an S vacancy with added H near the interface of amorphous Al2O3 on monolayer MoS2, 1.5 Å into the monolayer MoS2 from interface 1
functional: HSE06+D3(BJ)
remark: one site in one model; the passivant doesn't stay bonded at the defect; its depth differs with its charge; not checked against measurements
binding energy (positive if bound) relative to interstitial H 1.0 Å into the amorphous Al2O3 (Fermi level at the VBM of monolayer MoS2): -0.92 eV